First-principles data

At the RPBE + transition-state theory with r²SCAN vibrations level, TiSi2 in Fddd (stoichiometric crystal, with a the shortest axis and c the longest) (remark: the same calculation in r2SCAN missed its lab check on diffusion in compounds; leaves out a mechanism that could be faster; a lower path may exist) shows an activation energy for net-transport (not tracer) diffusion of Si along the b axis at 300 °C of 2.66 eV, a log10 D_Si (cm²/s) at 100 °C, ∥ b, net transport, not tracer of -36.3, a log10 D_Si (cm²/s) at 300 °C, ∥ b, net transport, not tracer of -23.8 and a log10 D_Si (cm²/s) at 400 °C, ∥ b, net transport, not tracer of -20.3. At the r²SCAN + transition-state theory with r²SCAN vibrations level, Hf2Si in I4/mcm (0.2 at.% excess Si) (remark: this method missed its lab check on diffusion in compounds; a lower path may exist) shows a diffusion activation energy Q of Si in the c direction at 300 °C (net atomic transport, not tracer) of 3.36 eV, a log10 of the mass-transport (non-tracer) diffusion coefficient of Si along the c axis in cm²/s at 100 °C of -47.9, a log10 of the mass-transport (non-tracer) diffusion coefficient of Si along the c axis in cm²/s at 300 °C of -32.1, a log10 of the mass-transport (non-tracer) diffusion coefficient of Si along the c axis in cm²/s at 400 °C of -27.7, a D0 of Si for net transport (not tracer), ∥ c of 0.003 cm²/s and a c-axis diffusion activation volume of Si for net transport, not tracer diffusion of 0.26 atomic volumes. At the RPBE + transition-state theory with r²SCAN vibrations level, rhodium silicide in Pnma, orthorhombic (0.2 at.% excess Si) (remark: the same calculation in r2SCAN missed its lab check on diffusion in compounds; a lower path may exist) shows a diffusion activation energy Q of Si in the c direction at 300 °C (net atomic transport, not tracer) of 1.81 eV, a log10 of the mass-transport (non-tracer) diffusion coefficient of Si along the c axis in cm²/s at 100 °C of -26.6, a log10 of the mass-transport (non-tracer) diffusion coefficient of Si along the c axis in cm²/s at 300 °C of -18.1 and a log10 of the mass-transport (non-tracer) diffusion coefficient of Si along the c axis in cm²/s at 400 °C of -15.8. According to r²SCAN + transition-state theory with r²SCAN vibrations, RuSi in Pm-3m (0.2 at.% excess Si) (remark: this method missed its lab check on diffusion in compounds; a lower path may exist) has a -d ln D/d(1/kBT) at 300 °C, D being the net-transport (not tracer) diffusivity of Si of 2.84 eV, a log10 D_Si (cm²/s) at 100 °C, net transport, not tracer of -35.9, a log10 D_Si (cm²/s) at 300 °C, net transport, not tracer of -22.5, a log10 D_Si (cm²/s) at 400 °C, net transport, not tracer of -18.8, a pre-exponential factor of the net-transport (not tracer) diffusion coefficient of Si of 300 cm²/s and an activation volume describing the pressure dependence of the net-transport, non-tracer diffusivity of Si of 1.57 atomic volumes. According to r²SCAN + transition-state theory with r²SCAN vibrations, titanium monosilicide in Pnma, orthorhombic (stoichiometric crystal) (remark: this method missed its lab check on diffusion in compounds; leaves out a mechanism that could be faster; a lower path may exist) has an activation energy for net-transport (not tracer) diffusion of Si along the b axis at 300 °C of 3.10 eV, a log10 D_Si (cm²/s) at 100 °C, ∥ b, net transport, not tracer of -43.3, a log10 D_Si (cm²/s) at 300 °C, ∥ b, net transport, not tracer of -28.6, a log10 D_Si (cm²/s) at 400 °C, ∥ b, net transport, not tracer of -24.6, a D0 of Si for net transport (not tracer), ∥ b of 0.05 cm²/s and an activation volume for net-transport (non-tracer) diffusion of Si along the b axis of 0.82 atomic volumes. According to PBEsol + transition-state theory with r²SCAN vibrations, lutetium monosilicide in Cmcm, orthorhombic (0.2 at.% excess Si) (remark: the same calculation in r2SCAN missed its lab check on diffusion in compounds; a lower path may exist) has a diffusion activation energy Q of Si in the c direction at 300 °C (net atomic transport, not tracer) of 2.62 eV, a log10 of the mass-transport (non-tracer) diffusion coefficient of Si along the c axis in cm²/s at 100 °C of -39.4, a log10 of the mass-transport (non-tracer) diffusion coefficient of Si along the c axis in cm²/s at 300 °C of -27.7 and a log10 of the mass-transport (non-tracer) diffusion coefficient of Si along the c axis in cm²/s at 400 °C of -24.1. According to r²SCAN + transition-state theory with r²SCAN vibrations, Ru2Si in Pnma, orthorhombic (stoichiometric crystal) (remark: this method missed its lab check on diffusion in compounds; a lower path may exist) has a local Arrhenius slope at 300 °C, as an activation energy, of the net-transport (not tracer) diffusivity of Si in the a direction of 3.77 eV, a log10 D_Si (cm²/s) at 100 °C, ∥ a, net transport, not tracer of -51.2, a log10 D_Si (cm²/s) at 300 °C, ∥ a, net transport, not tracer of -33.6, a log10 D_Si (cm²/s) at 400 °C, ∥ a, net transport, not tracer of -28.6, a pre-exponential factor of the net-transport (not tracer) diffusion coefficient of Si along a of 0.4 cm²/s and an activation volume for net-transport (non-tracer) diffusion of Si along the a axis of 0.95 atomic volumes. At the PBEsol + transition-state theory with r²SCAN vibrations level, dinickel silicide in Pnma, orthorhombic (0.2 at.% excess Ni) (remark: the same calculation in r2SCAN missed its lab check on diffusion in compounds; a lower path may exist) shows a local Arrhenius slope at 300 °C, as an activation energy, of the net-transport (not tracer) diffusivity of Si in the a direction of 2.64 eV, a log10 D_Si (cm²/s) at 100 °C, ∥ a, net transport, not tracer of -38.3, a log10 D_Si (cm²/s) at 300 °C, ∥ a, net transport, not tracer of -25.9 and a log10 D_Si (cm²/s) at 400 °C, ∥ a, net transport, not tracer of -22.5.